Simulation summary

NaHF₂ (space group No. 166), -3.6% axial strain along [0001] at fixed cross-section by DFT (PBEsol) => static dielectric constant ε0 3.9
PdNi3Si4 (space group Pm), +1% uniaxial strain along [100] by PET-OMat-S (machine-learned potential) => atomic volume 12.9 Å³/atom